We ran GFN1-xTB (tight binding) on Sn₆S (space group P3̄1c) (ε_biax = -1% in the (0001) plane) and found that its volume is 19.7 Å³/atom.

We ran DFT (PBE) on Sr2HfTiO6 (space group P4mm) and found that its volume is 13.3 Å³/atom.